Simulation summary

Compound, System, Functional, Remark, ¹⁷O quadrupolar coupling constant C_Q [MHz], η_Q
a-In–Ga–Zn–O with cation ratio In:Ga:Zn = 3:1:2, "O atom (bonded to 2 In, 1 Ga and 1 Zn at 1.90 to 2.33 Å), pristine, quenched model 7", r2SCAN meta-GGA, such values missed their lab check; a learned potential made the glass, 2.98, 0.57